DFT results

We ran r²SCAN on wurtzite Ga0.75Sc0.25N with La on 2.08% of the cation sites (stress-free, one quasi-random Ga35Sc12LaN48 cell) (remark: not checked against measurements) and found that its √(C33^D/ρ) is 7.22 km/s.

We ran r2SCAN+rVV10 on wurtzite AlN with Zn on 4.17% of the cation sites and Ta on 2.08% of the cation sites (stress-free, one quasi-random Al45Zn2TaN48 cell) and found that its √(C33^D/ρ) is 10.41 km/s.

When Ca and Zr co-doped wurtzite AlN (8.33% and 8.33% of cation sites, respectively) ((0001) layer biaxially strained by +3%, one Al40Ca4Zr4N48 quasirandom cell, no configurational averaging) is calculated with r2SCAN+rVV10 (remark: not checked against measurements), the √(C33^D/ρ) is 9.04 km/s.

We ran r2SCAN+rVV10 on Ca and Sn co-doped wurtzite AlN (8.33% and 8.33% of cation sites, respectively) (fully relaxed, single Al40Ca4Sn4N48 SQS) and found that its √(C33^D/ρ) is 9.62 km/s.

We ran r²SCAN on La-doped wurtzite Al0.67Sc0.33N with La on 16.7% of cation sites ((0001) layer biaxially strained by -3%, one Al24Sc16La8N48 quasirandom cell, no configurational averaging) (remark: not checked against measurements) and found that its √(C33^D/ρ) is 7.50 km/s.

When wurtzite AlN alloyed with In at 25% of cation sites, where In-containing and In-free basal cation planes alternate (no external stress, supercell composition Al36In12N48) is calculated with PBEsol, the √(C33^D/ρ) is 8.86 km/s.

We ran r2SCAN+rVV10 on w-AlN:(Ti,C) with Ti substituting 2.08% of cations and C substituting 2.08% of anions (fully relaxed, single Al47TiCN47 SQS) and found that its √(C33^D/ρ) is 11.04 km/s.

When Lu-doped wurtzite Ga0.75Sc0.25N with Lu on 2.08% of cation sites (fully relaxed, single Ga35Sc12LuN48 SQS) is calculated with r2SCAN+rVV10 (remark: not checked against measurements), the √(C33^D/ρ) is 7.18 km/s.

We ran LDA on B-doped wurtzite GaN with B on 4.17% of cation sites (fully relaxed, single Ga46B2N48 SQS) (remark: not checked against measurements) and found that its √(C33^D/ρ) is 8.26 km/s.

When B-doped wurtzite GaN with B on 16.7% of cation sites (fully relaxed, single Ga40B8N48 SQS) is calculated with HSE06 (remark: not checked against measurements), the √(C33^D/ρ) is 8.28 km/s.

We ran r2SCAN+rVV10 on B-doped wurtzite AlN with B on 16.7% of cation sites ((0001) layer biaxially strained by -1%, one Al40B8N48 quasirandom cell, no configurational averaging) (remark: not checked against measurements) and found that its √(C33^D/ρ) is 11.19 km/s.

We ran LDA on wurtzite Al0.75Sc0.25N with Mg on 4.17% of the cation sites and Hf on 4.17% of the cation sites (stress-free, one quasi-random Al32Sc12Hf2Mg2N48 cell) and found that its √(C33^D/ρ) is 8.32 km/s.